| Formula | System | Method | Remark | Isotropic hyperfine constant A_iso of ¹¹⁵In [MHz] | Principal ¹¹⁵In hyperfine coupling constant of least magnitude [MHz] | Principal value of A(¹¹⁵In) with the second-largest magnitude [MHz] | Largest-magnitude principal value of the ¹¹⁵In hyperfine tensor [MHz] |
|---|---|---|---|---|---|---|---|
| glassy InGaZnO4 | In atom (neighbours O at 2.11, 2.15, 2.17, 2.17, 2.21 and 2.34 Å; nearest metal Zn at 3.06 Å; 5.49 Å from the defect) at an O vacancy holding one H (charge 0; as H on metal; the missing O was bonded to 1 In and 3 Zn; nearest metals In at 1.6 Å, Zn at 2.2 Å, Zn at 2.3 Å, Zn at 3.0 Å and In at 3.2 Å) | r2SCAN | not checked against measurements; a learned potential made the glass; it may ionize in a larger cell; this method's Ga and In couplings were 30 to 70% too small in two measured radicals; the isotropic part lacks core polarization; this form is never the stable one in HSE06 | 217 | 213 | 213 | 225 |